Simulation summary

Task: estimate the r2SCAN+rVV10 result for the ligand transfer O* + PCl3 → O-PCl2* + Cl*, which hands Cl to a top Mg atom (originally bonded to 5 O) on clean MgO(100) surface (1.41 nm² cell) (remark: the saddle covers only a later part of the step; the saddle may be that of another motion).
Answer: chlorine-magnesium distance in the transition-state geometry, for the bond that forms 2.35 angstrom, phosphorus-oxygen distance in the transition-state geometry, for the bond that forms 1.60 angstrom, phosphorus-chlorine distance in the transition-state geometry, for the bond that breaks 4.99 angstrom and lower bound for the TS imaginary mode (magnitude) 37 1/cm